First-principles data

We ran r2SCAN with HSE06 band edges on Na in an interstitial position (Naᵢ) in ceria (CeO₂) (under the most favourable growth conditions for the dopant, Δμ_Na = -0.8 eV relative to the elemental phase) (remark: a lower state may be missing; not checked against measurements) and found that its formation energy in the +1 charge state with the Fermi level at the valence band maximum is -1.42 eV and its defect formation energy at mid-gap is 0.39 eV.
When a Hf substitutional on Ge (Hf_Ge) in Ge1 Si3 in P4̄m2 (chemically ordered alloy, growth conditions giving the lowest formation energy, Δμ(Hf) = -1.72 eV, Δμ(Ge) = 0 eV with respect to elemental Hf and Ge) is calculated with r2SCAN with HSE06 band edges (remark: the defect may not keep this charge in a larger cell; not checked against measurements), the formation energy in the -1 charge state with the Fermi level at the valence band maximum is 5.69 eV.
When a Ti substitutional on C (Ti_C) in 4H-silicon carbide (site 2b, first shell 4 × Si at 1.88 Å on average, in the dopant's best-case growth limit, with Ti at -1.56 eV and C at -0.54 eV versus their elemental reference phases) is calculated with r2SCAN with HSE06 band edges (remark: not converged with the cell's size; the defect may not keep this charge in a larger cell; an unsure finite-size correction; not checked against measurements), the formation energy in the +4 charge state with the Fermi level at the valence band maximum is 4.47 eV.
When Cr in an interstitial position (Crᵢ) in α-aluminum fluoride (under the most favourable growth conditions for the dopant, Δμ_Cr = 0 eV relative to the elemental phase) is calculated with r2SCAN with HSE06 band edges (remark: a lower state may be missing; the defect may not keep this charge in a larger cell; an unsure finite-size correction; not checked against measurements), the formation energy in the -3 charge state with the Fermi level at the valence band maximum is 37.63 eV.